According to PET-OMat-S (machine-learned potential), LaPd2SbAs (P4/nmm) has a volume per atom of 22 A^3/atom.
At the r2SCAN level, InGaAs2 (P3m1) (2 + 2 superlattice) shows a K0 of 64 GPa.
At the MACE-MPA-0 (machine-learned potential) level, ZrTiNi2Pd2 (Cmmm) (superlattice, 1/1 stacking) shows a formation energy from the elements of -0.5 eV atom⁻¹.
At the r2SCAN level, Cs2TeSeS4 (P1) shows an average electron effective mass of 1.07 m0.